Calculated properties

the reaction CH3CH(CH3)NH2* → CH3CH(CH3)NH* + H* on Al-terminated θ-CuAl2(001) / r²SCAN+rVV10//rev-vdW-DF2 (remark: the same calculation in rev-vdW-DF2 missed its lab check) / forward activation barrier from the adsorbed reactant 0.92 eV / transition-state energy relative to the gas-phase reactant -0.34 eV
scission of surface-bound CCO into surface-bound CO and a carbon adatom on Ru(10-11) / rev-vdW-DF2 (remark: this method missed its lab check) / forward activation barrier from the adsorbed reactant 0.49 eV
conversion of surface-bound cyclopentadienyl into surface-bound cyclo[CCHCHCHCH] and an adsorbed hydrogen atom on the Al/Sc-terminated (111) face of Al3Sc / optB88-vdW//rev-vdW-DF2 (remark: the same calculation in rev-vdW-DF2 missed its lab check) / forward activation barrier from the adsorbed reactant 1.68 eV
the reaction CH3N* → CH2N* + H* on Si-terminated hexagonal MoSi2(10-11) / r²SCAN+rVV10//rev-vdW-DF2 (remark: the same calculation in rev-vdW-DF2 missed its lab check) / forward activation barrier from the adsorbed reactant 0.84 eV
the reaction Si(CH3)(OH)* → CH3* + SiOH* on Mo(110) / r²SCAN+rVV10//rev-vdW-DF2 (remark: the same calculation in rev-vdW-DF2 missed its lab check) / forward activation barrier from the adsorbed reactant 0.57 eV
surface reaction SiH2I* → SiHI* + H* on the Si-terminated MnP-type RhSi(011) surface (axes b < a < c) / RPBE//rev-vdW-DF2 / forward activation barrier from the adsorbed reactant 0.40 eV
the reaction SiN(C(CH3)(NCH3))(CH3)* → Me-amd* + Si* on Rh(111), Me-amd: N,N'-dimethylacetamidinate / r²SCAN+rVV10//rev-vdW-DF2 (remark: the same calculation in rev-vdW-DF2 missed its lab check; the slab's lower magnetic state isn't used) / forward activation barrier from the adsorbed reactant 0.43 eV
dissociation of adsorbed NH3 into adsorbed NH2 and an adsorbed H atom on Si-terminated PtSi(011) (axes b < a < c) / optB88-vdW//rev-vdW-DF2 (remark: the same calculation in rev-vdW-DF2 missed its lab check) / forward activation barrier from the adsorbed reactant 0.87 eV / transition-state energy relative to the gas-phase reactant -0.28 eV
SiF3CH3* → CH3* + SiF3* on TiSi2(021) (C49, Si-term., a < c < b) / optB88-vdW//rev-vdW-DF2 (remark: the same calculation in rev-vdW-DF2 missed its lab check) / forward activation barrier from the adsorbed reactant 1.90 eV / transition-state energy relative to the gas-phase reactant 1.53 eV
the reaction SiBrCl3* → SiBrCl2* + Cl* on Si-terminated Mo5Si3(110) / optB88-vdW//rev-vdW-DF2 (remark: the same calculation in rev-vdW-DF2 missed its lab check) / forward activation barrier from the adsorbed reactant 0.56 eV / transition-state energy relative to the gas-phase reactant 0.00 eV
loss of one H atom from adsorbed COOH to the N/Ti-terminated TiN(100) surface, leaving CO2* and H* / r²SCAN+rVV10//rev-vdW-DF2 (remark: the same calculation in rev-vdW-DF2 missed its lab check) / forward activation barrier from the adsorbed reactant 1.03 eV
hydrogen transfer from adsorbed SiH2N(C(CH3)(NCH3))(CH3) to the Ni/Si-terminated NiSi(111) surface leaving adsorbed SiHN(C(CH3)(NCH3))(CH3) / RPBE//rev-vdW-DF2 (remark: the barrier may be too low, as DFT didn't follow the whole path) / forward activation barrier from the adsorbed reactant 0.50 eV